First-principles data

ordered Hf₀.₂₅Zr₀.₅Ti₀.₂₅O₂ [C222], +4.5% shear strain between [010] and [100]; PET-OMat-S (machine-learned potential); total energy per atom referenced to zero strain: 2.580 meV/atom; shear component of the stress tensor: 1.304 GPa
Sr₃ZrHf₂O₉ [P4/mmm], -1.5% biaxial strain in the (110) plane; DFT (r2SCAN); total energy per atom referenced to zero strain: 7.248 meV/atom; direction-averaged in-plane stress σ_ip (positive for tension): -5.472 GPa
InGaAl2Sb4 [P3m1], -3% biaxial strain in the (0001) plane; DFT-PBEsol; total energy per atom referenced to zero strain: 19.68 meV/atom; direction-averaged in-plane stress σ_ip (positive for tension): -3.610 GPa
ordered PbS₀.₈₇₅Se₀.₁₂₅ [P2/m], -1.5% biaxial strain in the (001) plane; MACE-MPA-0 (machine-learned potential); total energy per atom referenced to zero strain: 2.605 meV/atom; direction-averaged in-plane stress σ_ip (positive for tension): -1.012 GPa
L10 FePt [P4/mmm], +1.5% biaxial strain in the (001) plane, other dimensions held; MEAM (force field); total energy per atom referenced to zero strain: 9.331 meV/atom; direction-averaged in-plane stress σ_ip (positive for tension): 7.164 GPa
HfNi₂Si₂ [I4/mmm], +1% uniaxial strain along [001]; MACE-MPA-0 (machine-learned potential); total energy per atom referenced to zero strain: 0.662 meV/atom; uniaxial stress (tension positive): 1.548 GPa
L12-ordered Pt₃Ni, +1% biaxial strain in the (001) plane; SevenNet-l3i5 (machine-learned potential); total energy per atom referenced to zero strain: 2.047 meV/atom; direction-averaged in-plane stress σ_ip (positive for tension): 2.185 GPa
β-Ge₃N₄ [P6₃/m], +1% biaxial strain in the (0001) plane; DFT-PBEsol; total energy per atom referenced to zero strain: 3.113 meV/atom; direction-averaged in-plane stress σ_ip (positive for tension): 3.994 GPa